compound & theory & remark & hopping diffusion barrier in the easiest direction [eV] \\
\hline
a single H adatom on Cu(100) & DFT-PBEsol & the same calculation in r2SCAN+rVV10 missed its lab check on barriers & 0.170 \\